When a GaLuCs2O4(100) slab (I-4) is calculated with DFT (r2SCAN), the VBM depth below vacuum is 3.35 eV. We ran DFT (r2SCAN) on the (01-12) surface of MgHgS2 (R-3m) and found that its VBM depth below vacuum is 6.04 eV. We ran r2SCAN+rVV10 on an ordered InAs0.25P0.75(104) slab (I-42m) and found that its VBM depth below vacuum is 5.33 eV. When an AuSbSe(100) slab (Pca21) is calculated with r2SCAN+D4, the VBM depth below vacuum is 5.06 eV. When an OsN3F2(001) slab (P-1) is calculated with r2SCAN+rVV10, the VBM depth below vacuum is 6.08 eV. When the (100) surface of Mg3Ga2SiO8 (P4332) is calculated with DFT (r2SCAN), the VBM depth below vacuum is 6.22 eV. We ran r2SCAN+rVV10 on an In2SeS2(0001) slab (R-3m) and found that its VBM depth below vacuum is 6.90 eV. When a schafarzikite-type zinc antimonite(110) slab is calculated with DFT (r2SCAN), the VBM depth below vacuum is 6.35 eV.